First-principles data

## Ga–P oxidation by H2O2(aq) in GaP modeled as the Ga(OH)2(H2O)-PH2 cluster, extra explicit H2O: 3, etchant: 1 mol/L, reaction type: multistep oxidation
ωB97M-V/SMD//B3LYP-D4 results
remark: this method missed its lab check; probably too high, as this functional overestimates saddles with a long O-O bond; the metal has fewer neighbors than in many solids, so may react far more easily than its film; the metal may hold too few waters; ωB97M-V's barriers on metals are below measured ones
continuum solvation contribution to the Gibbs energy of activation at 25 °C: -22.0 kJ/mol
zero-point correction to the Gibbs free energy barrier at 25 °C: -13.7 kJ/mol
thermal enthalpy correction to ΔG‡ (excluding ZPE) at 25 °C: 2.2 kJ/mol
−TΔ‡S (25 °C): -4.5 kJ/mol

## aqueous cleavage of the Hf-O bond of Hf(OH)3-OZr(OH)3 (a cluster model of doped or mixed HfO2) by F⁻, with 3 extra explicit water molecules and 1 M etchant, route where the new group first attaches to the metal
ωB97M-V/SMD//B3LYP-D4 results
remark: this method missed its lab check; the metal has fewer neighbors than in many solids, so may react far more easily than its film; the metal may hold too few waters; ωB97M-V's barriers on metals are below measured ones; forms with a further bridge, which can be much lower, were left out
continuum solvation contribution to the Gibbs energy of activation at 25 °C: 2.9 kJ/mol
zero-point correction to the Gibbs free energy barrier at 25 °C: 4.5 kJ/mol